Simulation summary

compound	case	functional	remark	Si 2p3/2 XPS binding energy referred to the vacuum level of the surface before adsorption and calibrated to a single measured peak [eV]
a-InGaZnO₄ (6.9 OH/nm²)	Si atom (in Cl5Si2; bonded to 3 Cl and Si) of reacted Si2Cl6 (split into Cl5Si2 (on O) and Cl (on Ga)), 0.86 nm⁻² coverage	HSE06 ΔSCF on r2SCAN+rVV10 geometries	its lab check passed, but had no case like this; one small patch, and a learned potential made the glass; the surface is metastable, as it has a lower form; other products may be lower	107.99